Compound, Symmetry, Functional, Remark, Magnetic moment [μB per atom]
Ba3IrO5, P4bm, r2SCAN+rVV10, the magnetic order is undecided, 0.33
Ti2CO2, P-3m1, r2SCAN+rVV10, -, 0.00
Bi2Ag4Mg, "P42/mnm, no. 136", r2SCAN+rVV10, -, 0.00
Mn2NdGeSi, "I4mm, no. 107", r2SCAN, 4f moments left out, 0.00
Ta3N5, "Cmcm, no. 63", HSE06, -, 0.00
Ga2Co3, "P4/mmm, no. 123", r2SCAN+rVV10, the magnetic order is undecided, 0.48
AlScO3, "P63/mmc, no. 194", r2SCAN+U, -, 0.00
LiBC7, "Pnma, no. 62", r2SCAN, -, 0.00
Cu2NiGeP4, "I4/mmm, no. 139", r2SCAN+rVV10, -, 0.00
CoPt2IrTe6, Pmn21, r2SCAN+rVV10, -, 0.02
SnMn2YSi, "I4mm, no. 107", r2SCAN, -, 0.00
Bi2Se3, P63/m, r2SCAN+rVV10, -, 0.00
IrLaO3, "Pnma, no. 62", HSE06, -, 0.00
IrMn4Te5, "P63/mmc, no. 194", r2SCAN, the magnetic order is undecided, 0.00
Li6TiSi, P4/mmm, r2SCAN, -, 0.00
Pd3Mn, "P63/mmc, no. 194", revTPSS, -, 0.00